Calculated properties

We ran HSE06 on r²SCAN+rVV10 geometries on Be-doped rock-salt CaO (2 Be replacing Ca in 16 formula units) (single quasirandom atomic arrangement, relaxed to σij = 0) (remark: not checked against measurements) and found that its total energy referenced to 0.875 NaCl-type CaO plus 0.125 wurtzite-type BeO is 202.8 meV per formula unit.